First-principles data

reaction CpH* → (Cp)* + H* on Si-terminated PtSi(011) (axes b < a < c) by r²SCAN+rVV10//rev-vdW-DF2 (remark: not checked against measurements) -> reaction energy at infinite separation of the adsorbed species 0.27 eV
ruthenium at a Σ = 27 (115)[1-10] symmetrical tilt boundary in an fcc copper bicrystal, solute swapped for a Cu atom 0.3 Å from the plane of the boundary, one per 1.00 nm² of boundary area by r²SCAN (remark: this method missed its lab check) -> dopant or impurity segregation energy, bulk Cu substitutional site as zero (negative if trapped) 0.07 eV
ScNiB4 (Pbam), r2SCAN structure, axes c < a < b by HSE06 -> v<sub>F</sub> (Fermi-surface average) 4.86 ×10⁵ m/s
amorphous SiO<sub>2</sub> with 4.1 OH per 100 Å² of surface, bis(ethylcyclopentadienyl)ruthenium adsorbed on a full inhibitor layer of HCOOH (bound by HCOOH + OH* → CHO2* + H2O; 4.1 per nm²), less one molecule per cell,, 1.45 nm² periodic slab model by transition-state theory on rev-vdW-DF2//r²SCAN+rVV10 (remark: not checked against measurements; one patch of a glass that a learned potential made; the slab has a lower form; with estimated vibrations) -> k<sub>B</sub> T² d ln k<sub>des</sub>/dT for molecular desorption at 250 °C 0.64 eV, log10 of the rate constant for non-dissociative desorption in s⁻¹ at 150 °C 10.6, log10 of the rate constant for non-dissociative desorption in s⁻¹ at 250 °C 12.1, log10 of the rate constant for non-dissociative desorption in s⁻¹ at 350 °C 13.1
aqueous-phase scission of the silicon–oxygen bond in Si(OSiH<sub>3</sub>)<sub>2</sub>F-OSiH<sub>3</sub> (a molecular model for SiO<sub>2</sub>) by HCl, extra explicit H2O: 3, etchant: 1 mol/L, preassociated, mechanism: associative by r²SCAN-D4/SMD//B3LYP-D4 (remark: this method missed its lab check; the change with temperature is unreliable) -> log10 of the Eyring rate constant per bond (s⁻¹) at 80 °C and 1 M preassociated etchant -3.2
an O vacancy in amorphous In-Ga-Zn oxide (In:Ga:Zn = 1:2:1), 171-atom sample no. 1 by HSE06 + transition-state theory with r²SCAN prefactors (remark: a learned potential made the glass; not checked against measurements) -> lg(D / cm² s⁻¹) at 100 °C for q = +2 -22.0, lg(D / cm² s⁻¹) at 200 °C for q = +2 -17.4, lg(D / cm² s⁻¹) at 300 °C for q = +2 -14.4, lg(D / cm² s⁻¹) at 400 °C for q = +2 -12.4
an isolated pair of neutral Li and As atoms, lowest electronic state found, relative to the separate atoms by scalar-relativistic LDA (remark: not checked against measurements) -> interaction energy ΔE<sub>int</sub> at 0.8 Å 47.97 eV, interaction energy ΔE<sub>int</sub> at 0.9 Å 30.29 eV, interaction energy ΔE<sub>int</sub> at 1 Å 19.79 eV, interaction energy ΔE<sub>int</sub> at 1.1 Å 13.26 eV, interaction energy ΔE<sub>int</sub> at 1.2 Å 8.993 eV, interaction energy ΔE<sub>int</sub> at 1.3 Å 6.100 eV
TiN (100), bare, H2O adsorbed on a full inhibitor layer of 3-hexyne (bound by hexyne → C6H9* + ½ H2; 2.8 per nm²), lateral cell area 1.78 nm², under 10 Pa of gas by transition-state theory on r²SCAN+rVV10 (remark: this method missed its lab check on layers' densities and losses) -> log10 θ<sub>mol</sub>,eq (fractional, non-reactive) at 250 °C -1.5
a free-standing (0001) film of 2 cation layers cut from wurtzite (P63mc) ZnO, 2×2 cell, with 2 × (F⁻ added on the positive face and H⁺ added on the negative face) per 36 Å² cell by r²SCAN+rVV10 (remark: not checked against measurements; rough, as the bare film leaves this phase) -> ΔE<sub>rxn</sub> per pair of charges added to the faces (clean-slab reference, HF consumed, exothermic if negative) -1.211 eV
electron-impact dissociative attachment of IrO<sub>2</sub>I<sub>2</sub> gas forming IrO<sub>2</sub>I and I⁻ by B2GP-PLYP-D3(BJ)//ωB97X-D3(BJ) (remark: not checked against measurements; spin-contaminated) -> thermochemical reaction threshold ΔE(0 K) -2.63 eV
breakdown of CH<sub>2</sub>OH already adsorbed on Co/Si-terminated CoSi(100) into CH<sub>2</sub>* and OH* by optB88-vdW//rev-vdW-DF2 (remark: not checked against measurements) -> reaction energy at infinite separation of the adsorbed species -0.98 eV
amorphous Si<sub>3</sub>N<sub>4</sub> surface bearing 4.3 fluorine atoms and 4.3 NH groups per square nanometer, etch step (*N)2SiF2 + CH3F(g) → (*N)SiF3 + *N(CH3) (CH3F breaking the Si-N back bond; once the site has reacted with 1 HF), cleavage of the 1.72 Å bond of the Si initially coordinated by F at 1.58 and 1.58 Å and N at 1.72 and 1.74 Å, cell area 1.16 nm² by HSE06-D3(BJ)//r²SCAN+rVV10 (remark: not checked against measurements; its edge-sharing tetrahedra may be unusually reactive; one patch of a glass that a learned potential made; one site of one small amorphous model; the surface is metastable, as it has a lower form) -> energy change on forming the product from the separated reactants -0.96 eV